Simulation summary

Within HSE06 on r2SCAN geometries, a Ga atom (bonded to 4 O; 3.04 Å from the defect) at interstitial H (charge -1; as a hydroxyl; nearest metals Ga at 2.2 Å, Zn at 2.4 Å, Ga at 2.4 Å, In at 2.9 Å and Ga at 3.0 Å) in amorphous-phase InGaZnO$_4$ (remark: such values missed their lab check; a learned potential made the glass; metals trap two of the electrons, and in HSE06 such forms are almost never as stable as charge +1; includes a lasting rearrangement of the glass) is found to have a ⁷¹Ga quadrupolar coupling constant C_Q of -11.7 MHz.